{"compound": "amorphous In-Ga oxide (In:Ga = 1:5)", "system": "O atom (bonded to 1 In and 2 Ga; 3.64 Å from the defect) at interstitial H (charge -1; as a hydroxyl; nearest metals Ga at 2.4 Å, In at 2.6 Å, Ga at 2.6 Å, Ga at 2.9 Å and In at 3.2 Å)", "method": "LAK on r2SCAN geometries", "remark": "such values missed their lab check; a learned potential made the glass; metals trap two of the electrons, and in HSE06 such forms are almost never as stable as charge +1; includes a lasting rearrangement of the glass", "C_Q(¹⁷O) [MHz]": 5.19}
{"compound": "gaseous Sb(NHMe)3", "system": "name: tris(methylamido)antimony", "method": "r2SCAN-D4//ωB97X-D3(BJ)", "remark": "not checked against measurements", "vertical ionisation energy (VIE) [eV]": 7.50, "adiabatic ionization energy [eV]": 7.29}